First-principles data

| formula | space group | theory | remark | magnetic moment [μ_B/atom] |
|---|---|---|---|---|
| ThGa2 | I41/amd | GGA-PBE | - | 0.0 |
| ZnNa2O2 | Pbcn, #60 | r²SCAN | - | 0.0 |
| AgTaF6 (silver hexafluorotantalate) | P42/mcm, #132 | r²SCAN | - | 0.0 |
| BiCs7Te | Amm2, #38 | rev-vdW-DF2 | - | 0.0 |
| ScAlO3 (scandium orthoaluminate) | P63/mmc, #194 | r²SCAN | - | 0.0 |
| SnRbTeCl | Pmm2, #25 | HSE06 | - | 0.0 |
| chalcopyrite cadmium silicon diarsenide | - | HSE06+D3 | - | 0.0 |
| ZnCaSrF6 | Cmc21, #36 | r²SCAN | - | 0.0 |
| rock-salt rubidium fluoride | - | r²SCAN | - | 0.0 |
| CuLiO2 | I41/amd, #141 | r²SCAN | - | 0.0 |
| TaCeC2 | Fd-3m, #227 | r²SCAN | - | 0.0 |
| Ta2TiO7 | I-4m2, #119 | r²SCAN | - | 0.0 |
| CoYSi2 | Cmcm, #63 | r²SCAN | - | 0.0 |
| Rh2SrGe2 | I4/mmm, #139 | r²SCAN | - | 0.0 |
| ErZrOs2 | P4/mmm | r²SCAN | 4f moments left out | 0.0 |
| SnAuNa | Pnma, #62 | r²SCAN | - | 0.0 |
| CdPb2TeO6 | P21/c, #14 | r²SCAN | - | 0.0 |
| GaSr3P3 | Cmce, #64 | r²SCAN | - | 0.0 |
| Rh3Sr2Ge | R-3m, #166 | r²SCAN | - | 0.0 |
| Ga4Cu6S9 | Cm, #8 | LDA | - | 0.0 |
| BaPt5 | P6/mmm | r²SCAN | - | 0.0 |
| InHgAsSe | P-4m2, #115 | GGA-PBE | - | 0.0 |
| anhydrite II (anhydrous calcium sulfate) | - | r2SCAN+rVV10 | - | 0.0 |
| Pd2LuSr | Fm-3m, #225 | r²SCAN | - | 0.0 |
| Rb2CsBN2 | Cmcm, #63 | r2SCAN+rVV10 | - | 0.0 |
| SrSn2S3 | P-3m1 | r²SCAN | - | 0.0 |
| Al3CuNd | I4mm, #107 | r²SCAN | 4f moments left out | 0.0 |
| Rh6YP4 | P-6, #174 | r²SCAN | - | 0.0 |
| InSbO4 (indium antimonate) | P21212, #18 | optB86b-vdW | - | 0.0 |
| MnPb2O6 | P312, #149 | r2SCAN+U | - | 0.0 |
| K2SnTe2 | Pnma | r2SCAN+rVV10 | - | 0.0 |
| perovskite strontium chromite | - | r2SCAN+U | - | 0.0 |